Si(NH₂)₃-NH₂ + HF reaction in water (Si–N bond breaking, silicon nitride cluster model), 1 further explicit water, etchant at 1 mol/L, associative path by r2SCAN-D4/SMD//B3LYP-D4 (remark: this method missed its lab check; ωB97M-V's Si-N barriers are far below those from measured etch rates) => Gibbs energy barrier at 25 °C (largest rise from the reactants or any minimum reached first) 18.4 kJ/mol, log10 of the Eyring rate per bond in s⁻¹ (25 °C, 1 mol/L of etchant) 9.6
reconstructed a-Al₂O₃ surface with F, one impact of a neutral 35 eV Ar atom, incident at 90° to the surface plane, undeflected path 1.32 Å from F and 1.45 Å from Al, respectively 0.7 Å above and 0.5 Å below the highest host atom, depth positive below that atom, target temperature 0 K by r2SCAN molecular dynamics (remark: one trajectory, not a mean; a learned potential made the glass) => distance from the projectile to its nearest atom (at 1 fs) 3.22 Å, distance from the projectile to its nearest atom (at 6 fs) 2.64 Å, distance from the projectile to its nearest atom (at 11 fs) 2.12 Å, distance from the projectile to its nearest atom (at 16.1 fs) 1.77 Å, distance from the projectile to its nearest atom (at 21.4 fs) 1.82 Å, distance from the projectile to its nearest atom (at 27.1 fs) 1.89 Å
zinc-blende SiGe, vacancy-B pair (VSi–BGe), an ordered alloy, charge +1, C3v symmetry, local vibrational mode: the 3rd highest of 4, in a phonon gap by r²SCAN (remark: its lab check passed, but had no case like this) => harmonic wavenumber 290 cm-1, harmonic wavenumber (64-site cell, one k-point) 286 cm-1, harmonic wavenumber (¹⁰B in place of ¹¹B at the defect's B) 294 cm-1
solid Gd(thd)3(bipy), molecular solid, P1̄, 2 f.u. per primitive cell, assumed isostructural with the dysprosium analogue by PBE0-D4//rev-vdW-DF2 (remark: the same calculation in rev-vdW-DF2 missed its lab check on differences between like compounds; melting and decomposition are ignored; this method overstates metal-organics' vapor pressures, on average over tenfold) => log10 of the vapor pressure in Pa (25 °C) -7.1, log10 of the vapor pressure in Pa (200 °C) 4.0, log10 of the vapor pressure in Pa (250 °C) 5.8, log10 of the vapor pressure in Pa (300 °C) 7.2, sublimation temperature at a vapor pressure of 1 Torr 431 K
reaction H2O2* → 2 OH* on Ir(111) precovered with 1.9 (MeCp) per nm², 1.61 nm² surface supercell by optB88-vdW//rev-vdW-DF2 (remark: the same calculation in rev-vdW-DF2 missed its lab check on clean surfaces' barriers; any barrier to entering the layer is left out; no saddle was found on the path) => energy of the proposed path's top relative to the gas-phase reactant -0.73 eV
a-InGaZnO (In:Ga:Zn = 2:1:3), O atom (bonded to 1 In and 2 Zn; 2.98 Å from the defect) at an O vacancy holding one H (charge -1; as H on metal; the missing O was bonded to 1 In and 3 Zn; nearest metals Zn at 2.0 Å, Zn at 2.2 Å, In at 2.2 Å, Zn at 2.4 Å and Zn at 3.2 Å) by LAK on r2SCAN geometries (remark: such values missed their lab check; a learned potential made the glass; it may ionize in a larger cell; metals trap two of the electrons, and in HSE06 such forms are almost never as stable as charge +1; the sign means little, as η is near 1) => quadrupole coupling C_Q of ¹⁷O -3.30 MHz
slab model of the tetragonal Hf₀.₅Zr₀.₅O₂ (112) surface (P42/nmc, free-standing, 8 cation layers), hkl relative to a 3.6 Å × 3.6 Å × 5.2 Å cell, alternating Hf and Zr cation planes, each surface covered with 1 NH₃ per 37 Å² cell by r2SCAN+rVV10 (remark: not checked against measurements; it may have no barrier to the lower form; sensitive to the arrangement of H; only metastable) => change from the bulk in the spacing between cation layers 1 and 2 (counted from the face with the higher vacuum level) -9.0 %, change from the bulk in the spacing between cation layers 2 and 3 (counted from the face with the higher vacuum level) 4.1 %, change from the bulk in the spacing between cation layers 3 and 4 (counted from the face with the higher vacuum level) -1.2 %, change from the bulk in the spacing between cation layers 4 and 5 (counted from the face with the higher vacuum level) 1.8 %, change from the bulk in the spacing between cation layers 5 and 6 (counted from the face with the higher vacuum level) -1.0 %, change from the bulk in the spacing between cation layers 6 and 7 (counted from the face with the higher vacuum level) 6.6 %
HfN (hafnium mononitride) [Fm3̄m], freestanding 1.13-nm-thick (100)-oriented thin film, 5-monolayer film, J ∥ [001], 300 K by PBEsol + non-self-consistent spin-orbit coupling on rescaled r2SCAN geometries (remark: not checked against measurements) => ballistic conductance per width (Fermi level shifted by -0.2 eV) 13.2 G₀/nm, ballistic conductance per width (Fermi level shifted by -0.1 eV) 13.2 G₀/nm, ballistic conductance per width (Fermi level shifted by +0.1 eV) 12.8 G₀/nm, ballistic conductance per width (Fermi level shifted by +0.2 eV) 13.2 G₀/nm
the reaction Si2H6* → 2 SiH3* on Mo(110) precovered with 7.1 F per nm², 1.12 nm² cell by r2SCAN+rVV10//rev-vdW-DF2 (remark: the same calculation in rev-vdW-DF2 missed its lab check on clean surfaces' barriers; the layer rearranges into a higher form than its reference, and a lower one may exist; no saddle, and the path may rise further) => energy of the proposed path's top relative to the gas-phase reactant -3.98 eV
hexagonal lanthana [P3̄m1], N-Ge pair (NO–GeLa), charge +1, spin 1/2, on the O site with 4 La at a mean 2.39 Å, about C1 symmetry, nucleus: La with 6 O at 2.36 to 2.69 Å and 1 N at 2.73 Å, 2.73 Å from the atom with the most spin by DD-PBE0 on HSE06 geometries (remark: this charge is never the stable one; the isotropic part lacks core polarization) => isotropic ¹³⁹La hyperfine coupling a 39.2 MHz, axial ¹³⁹La hyperfine coupling b (A∥ = a + 2b) 15.5 MHz
cyclo[C(CH₃)CH₂CH₂CH₂CH₂]* → cyclo[C(CH₃)CH₂CH₂CH₂CH]* + H* over Si-terminated HfSi(210) in the b < c < a axis setting by r2SCAN+rVV10//rev-vdW-DF2 (remark: the same calculation in rev-vdW-DF2 missed its lab check) => activation barrier from the adsorbed reactant 0.51 eV
amorphous In-Ga oxide (In:Ga = 3:1), Ga atom (bonded to 5 O; to 4 O without the defect; 3.21 Å from the defect) at an O vacancy (charge +2; the missing O was bonded to 2 In and 1 Ga; nearest metals In at 2.3 Å, Ga at 2.3 Å, In at 2.4 Å, Ga at 3.2 Å and In at 3.4 Å) by LAK on r2SCAN geometries (remark: such values missed their lab check; a learned potential made the glass; includes a lasting rearrangement of the glass) => quadrupole coupling C_Q of ⁷¹Ga -9.1 MHz
ZnInGaO₄ (indium gallium zinc oxide) [R3m], Ta substitutional on Zn (TaZn), modeled as ordered, q = +3 defects at 1E20/cm³, no phonon scattering by electrons or holes by r2SCAN + T-matrix and Boltzmann transport (remark: this method missed its lab check on dopants that give free carriers; the defect's scattering is probably a little low; the real, disordered material conducts heat much less well) => lattice thermal conductivity at 300 K (along c) 12.3 W/(m K)
α-cristobalite SiO₂(101) slab bearing 4.9 single silanols (≡Si-OH) per square nanometer of surface, band of the C-C stretch of CH3 bonded to C (mixed with the skeletal bend at C bonded to three C and Hf; 2 modes per cell) at the reacting site after the step O-H* + Hf(MeCp)2Me(OMe) → O-Hf(MeCp)2Me* + MeOH, 1.6 nm² supercell by rev-vdW-DF2 (remark: the product may have lower forms) => mean length of the stretching bonds 1.501 Å
amorphous In-Ga oxide (In:Ga = 1:2), O atom (of a hydroxyl; neighbours Ga at 2.08 Å (which has 5 O), Ga at 2.13 Å (5 O), In at 2.20 Å (6 O); H at 1.000 Å; 1.0 Å from the defect) at interstitial H (charge +1; as a hydroxyl; nearest metals In at 2.5 Å, In at 2.5 Å, In at 2.7 Å, Ga at 2.7 Å and Ga at 2.7 Å) by r2SCAN with a full core hole (remark: such values missed their lab check; a learned potential made the glass) => shift of the onset of the O K-edge absorption (relative to the same atom without the defect) 1.55 eV, shift of the centroid of the O K-edge absorption (relative to the same atom without the defect) 0.77 eV
2H-aluminum nitride, Ta substitutional on Al (TaAl), charge +1, spin 1/2, about Cs symmetry, nucleus: Al with 4 N at 1.86 to 1.90 Å, 3.2 Å from the atom with the most spin, mean of 2 alike by PBEsol on HSE06 geometries => net spin on the atom (in its Voronoi cell) 0.009 electrons